DFT results

PET-OMat-S+D3(BJ) (machine-learned potential) run on CoGa2SSe3 (space group P1) (remark: not the ground state) finished: wavenumber of the lowest-lying optical phonon at the Brillouin zone centre (negative if imaginary) = 83.55 cm⁻¹
PET-OMat-S (machine-learned potential) run on CuAg3Al3 (space group R3m) finished: wavenumber of the lowest-lying optical phonon at the Brillouin zone centre (negative if imaginary) = 38.88 cm⁻¹
MACE-MPA-0 (machine-learned potential) run on cesium potassium indium oxide (CsKIn2O2) (space group Cm) finished: wavenumber of the lowest-lying optical phonon at the Brillouin zone centre (negative if imaginary) = 42.91 cm⁻¹
EAM (force field) run on Pt2NiAgCu8 (space group P2/m) finished: wavenumber of the lowest-lying optical phonon at the Brillouin zone centre (negative if imaginary) = 54.97 cm⁻¹
SevenNet-0 (machine-learned potential) run on Y2W (space group I4/mmm) finished: wavenumber of the lowest-lying optical phonon at the Brillouin zone centre (negative if imaginary) = 84.53 cm⁻¹
PET-OMat-S (machine-learned potential) run on intermetallic AuZn5 (space group P-62m) finished: wavenumber of the lowest-lying optical phonon at the Brillouin zone centre (negative if imaginary) = 53.00 cm⁻¹
HSE06 run on Ti2Ni4CdGa (space group P4/mmm) finished: wavenumber of the lowest-lying optical phonon at the Brillouin zone centre (negative if imaginary) = 49.04 cm⁻¹
MACE-MPA-0 (machine-learned potential) run on Mg3Y3PtAgAl (space group P-6) finished: wavenumber of the lowest-lying optical phonon at the Brillouin zone centre (negative if imaginary) = 75.62 cm⁻¹
r2SCAN run on SrMg2Hg2 (space group I4/mmm) finished: wavenumber of the lowest-lying optical phonon at the Brillouin zone centre (negative if imaginary) = 49.48 cm⁻¹
SevenNet-0 (machine-learned potential) run on intermetallic Ti4Mo3 (space group R-3m) finished: wavenumber of the lowest-lying optical phonon at the Brillouin zone centre (negative if imaginary) = 72.96 cm⁻¹
PET-OMAD-S (machine-learned potential) run on PtCuAsO (space group P4/nmm) finished: wavenumber of the lowest-lying optical phonon at the Brillouin zone centre (negative if imaginary) = 26.50 cm⁻¹
PBEsol run on intermetallic SrMnAlIn2 (space group P4/mmm) (remark: not the ground state; doubtful) finished: wavenumber of the lowest-lying optical phonon at the Brillouin zone centre (negative if imaginary) = 58.89 cm⁻¹
r2SCAN+D3(BJ) run on C14H22Cl2Cu2N4O2 (space group P-1) finished: wavenumber of the lowest-lying optical phonon at the Brillouin zone centre (negative if imaginary) = 40.05 cm⁻¹
PET-MAD-S 1.6 (machine-learned potential) run on intermetallic Zr5W2 (space group R-3m) finished: wavenumber of the lowest-lying optical phonon at the Brillouin zone centre (negative if imaginary) = 43.37 cm⁻¹
PBEsol run on barium molybdenum sulfide (BaMoS3) (space group Pm-3m) finished: wavenumber of the lowest-lying optical phonon at the Brillouin zone centre (negative if imaginary) = 62.54 cm⁻¹
PBEsol run on intermetallic Mo8Co (space group I4/mmm) finished: wavenumber of the lowest-lying optical phonon at the Brillouin zone centre (negative if imaginary) = 123.8 cm⁻¹
GFN1-xTB (tight binding) run on In3PAs2 (space group P-3m1) finished: wavenumber of the lowest-lying optical phonon at the Brillouin zone centre (negative if imaginary) = 105.6 cm⁻¹
MACE-MPA-0 (machine-learned potential) run on yttrium bismuth carbide (Y2BiC2) (space group I4/mmm) finished: wavenumber of the lowest-lying optical phonon at the Brillouin zone centre (negative if imaginary) = -384.4 cm⁻¹
PET-OMat-S (machine-learned potential) run on Mn4Se2STe (space group I-42m) (remark: not the ground state) finished: wavenumber of the lowest-lying optical phonon at the Brillouin zone centre (negative if imaginary) = 59.80 cm⁻¹
MACE-MPA-0 (machine-learned potential) run on In5GaN3As3 (space group P3m1) finished: wavenumber of the lowest-lying optical phonon at the Brillouin zone centre (negative if imaginary) = -173.1 cm⁻¹
PET-OMat-S (machine-learned potential) run on Co3Rh5 (space group P4/mmm) finished: wavenumber of the lowest-lying optical phonon at the Brillouin zone centre (negative if imaginary) = 79.77 cm⁻¹
r2SCAN run on sodium barium cadmium antimonide (NaBaCdSb) (space group P4/nmm) finished: wavenumber of the lowest-lying optical phonon at the Brillouin zone centre (negative if imaginary) = 21.76 cm⁻¹
PBEsol run on In2O6BrCl (space group R3m) finished: wavenumber of the lowest-lying optical phonon at the Brillouin zone centre (negative if imaginary) = 26.85 cm⁻¹, average high-frequency dielectric constant = 4.005, orientationally averaged refractive index in the long-wavelength limit = 2.001, birefringence (ne − no) = -0.197
PET-MAD-S 1.6 (machine-learned potential) run on cesium lithium cadmium fluoride (CsLiCdF6) (space group P-31c) finished: wavenumber of the lowest-lying optical phonon at the Brillouin zone centre (negative if imaginary) = 35.17 cm⁻¹
PET-OMAD-S (machine-learned potential) run on Mg2Si2SbPAs2 (space group C2) finished: wavenumber of the lowest-lying optical phonon at the Brillouin zone centre (negative if imaginary) = 65.14 cm⁻¹
MACE-MPA-0 (machine-learned potential) run on osmium oxide (Os9O10) (space group P-1) finished: wavenumber of the lowest-lying optical phonon at the Brillouin zone centre (negative if imaginary) = 54.77 cm⁻¹
rSCAN run on WMn2Ge (space group P4/mmm) finished: wavenumber of the lowest-lying optical phonon at the Brillouin zone centre (negative if imaginary) = 125.3 cm⁻¹
PET-OMat-S (machine-learned potential) run on Ni2RhAl4 (space group R-3m) finished: wavenumber of the lowest-lying optical phonon at the Brillouin zone centre (negative if imaginary) = 149.6 cm⁻¹
HSE06 run on gold bismuth selenide (Au2BiSe) (space group R-3m) finished: wavenumber of the lowest-lying optical phonon at the Brillouin zone centre (negative if imaginary) = -36.51 cm⁻¹
PBEsol run on cesium sodium phosphide (CsNa2P) (space group R-3m) finished: wavenumber of the lowest-lying optical phonon at the Brillouin zone centre (negative if imaginary) = 34.04 cm⁻¹
MACE-MPA-0 (machine-learned potential) run on Hf2Cr3Fe (space group R-3m) finished: wavenumber of the lowest-lying optical phonon at the Brillouin zone centre (negative if imaginary) = 130.4 cm⁻¹
MACE-MPA-0 (machine-learned potential) run on intermetallic Mo4PtNi (space group P2/m) finished: wavenumber of the lowest-lying optical phonon at the Brillouin zone centre (negative if imaginary) = 49.11 cm⁻¹